UNi5 in F-43m, +1% biaxial strain in the (001) plane by r²SCAN → softest optical mode frequency at q = 0 (negative if unstable) 88.84 cm⁻¹
CsCdCO3H in P-6m2 by GGA-PBEsol → softest optical mode frequency at q = 0 (negative if unstable) -256.9 cm⁻¹
Nb6MnAl in Pm-3 by HSE → softest optical mode frequency at q = 0 (negative if unstable) 124.8 cm⁻¹
CsPb2F5 in I4/mmm by rev-vdW-DF2 → softest optical mode frequency at q = 0 (negative if unstable) 50.11 cm⁻¹
C3H9ISn in P21/m, at 1.5 GPa by PET-OMAD-S+D3(BJ) (machine-learned potential) → softest optical mode frequency at q = 0 (negative if unstable) -145.5 cm⁻¹
Ti2Nb3CrN6 in P3m1 by MACE-MPA-0 (machine-learned potential) → softest optical mode frequency at q = 0 (negative if unstable) 75.37 cm⁻¹
PdNi2Ag2In in P3m1 by SevenNet-l3i5 (machine-learned potential) → softest optical mode frequency at q = 0 (negative if unstable) 66.97 cm⁻¹
TiPdZn6 in C2/m by PET-OMAD-S (machine-learned potential) → softest optical mode frequency at q = 0 (negative if unstable) 78.04 cm⁻¹
MgZrPd2 in P63/mmc by GGA-PBEsol → softest optical mode frequency at q = 0 (negative if unstable) 67.43 cm⁻¹
Au2Pb in Fd-3m, -1% biaxial strain in the (001) plane by r²SCAN → softest optical mode frequency at q = 0 (negative if unstable) -26.73 cm⁻¹
LuGaO3 in Imma by SevenNet-0+D3(BJ) (machine-learned potential) → softest optical mode frequency at q = 0 (negative if unstable) -110.7 cm⁻¹
Ti2PtNiSi2 in R3m by PET-OMat-S+D3(BJ) (machine-learned potential) → softest optical mode frequency at q = 0 (negative if unstable) 124.7 cm⁻¹
PtAg2CuSn2 in Immm by SevenNet-l3i5 (machine-learned potential) → softest optical mode frequency at q = 0 (negative if unstable) 47.40 cm⁻¹
CsLiGeF6 in P312 by PET-MAD-S 1.6 (machine-learned potential) → softest optical mode frequency at q = 0 (negative if unstable) 53.60 cm⁻¹
Ti4CoPd in P4/mmm by MACE-MPA-0 (machine-learned potential) → softest optical mode frequency at q = 0 (negative if unstable) 94.45 cm⁻¹
Pb2ScBiO6 in Fm-3m by GGA-PBEsol → softest optical mode frequency at q = 0 (negative if unstable) -183.8 cm⁻¹
In3GaAl2P6 in C222 by SevenNet-l3i5 (machine-learned potential) → softest optical mode frequency at q = 0 (negative if unstable) 77.13 cm⁻¹
MgHgCdS3 in P3m1 by GGA-PBEsol → softest optical mode frequency at q = 0 (negative if unstable) 29.10 cm⁻¹
ordered W0.75Mo0.25O3 in Pmmm by PET-MAD-S 1.6 (machine-learned potential) → softest optical mode frequency at q = 0 (negative if unstable) -334.4 cm⁻¹
Ag2SiS3 in Cmc21 by PET-MAD-S 1.6 (machine-learned potential) → softest optical mode frequency at q = 0 (negative if unstable) 14.74 cm⁻¹
SrEu4Ag5 in P4/mmm by PET-OMat-S (machine-learned potential) → softest optical mode frequency at q = 0 (negative if unstable) 25.16 cm⁻¹
V3NP in I4/mcm by MACE-MPA-0 (machine-learned potential) → softest optical mode frequency at q = 0 (negative if unstable) 92.23 cm⁻¹
AlPt2Cu5 in C2/m by EAM (force field) → softest optical mode frequency at q = 0 (negative if unstable) 66.68 cm⁻¹
tetragonal cesium superoxide, +2.4% biaxial strain in the (001) plane by optB88-vdW → softest optical mode frequency at q = 0 (negative if unstable) 119.5 cm⁻¹
YScS in P4/nmm by GGA-PBEsol → softest optical mode frequency at q = 0 (negative if unstable) 138.2 cm⁻¹
Co3Pd5 in P4/mmm by EAM (force field) → softest optical mode frequency at q = 0 (negative if unstable) 62.33 cm⁻¹
InSc2CSn in P4/mmm by PET-OMAD-S (machine-learned potential) → softest optical mode frequency at q = 0 (negative if unstable) 88.37 cm⁻¹
Fe2CoPdNi4 in P4/mmm by r²SCAN → softest optical mode frequency at q = 0 (negative if unstable) 139.7 cm⁻¹
Ge2SnSSe2 in P-3m1 by AM05 → softest optical mode frequency at q = 0 (negative if unstable) -53.72 cm⁻¹
Ti5Nb4Al in P4/mmm by PET-OMAD-S (machine-learned potential) → softest optical mode frequency at q = 0 (negative if unstable) 38.33 cm⁻¹
InGa2TiP4 in P-42m by PET-OMat-S (machine-learned potential) → softest optical mode frequency at q = 0 (negative if unstable) 68.99 cm⁻¹
Li4LuSc3Te8 in C2/m by PET-OMat-S (machine-learned potential) → softest optical mode frequency at q = 0 (negative if unstable) 48.18 cm⁻¹